First-principles data

When Co on the Si site at the coincidence interface between tetragonal MoSi$_2$(110) and Ti-terminated TiN(111) (most open Si site, solute density 1/0.71 nm⁻², coincidence cell 4:9, twist 0.1°, ε(TiN) = 0.9%, 0.6%) is calculated with r2SCAN (remark: not checked against measurements; an idealized interface, with no sites tried inside the TiN), the ΔE$_{seg}$ from a substitutional site in bulk MoSi$_2$ (negative = attractive) is -0.92 eV.
When Sb-for-Si substitution at the (114)[1$\bar{1}$0] symmetric tilt grain boundary in MoSi$_2$ with the C11b structure (solute swapped for a Si atom 1.6 Å from the plane of the boundary, one per 0.81 nm² of boundary area) is calculated with r2SCAN (remark: not checked against measurements), the ΔE$_{seg}$ from a substitutional site in bulk MoSi$_2$ (negative = attractive) is 0.00 eV.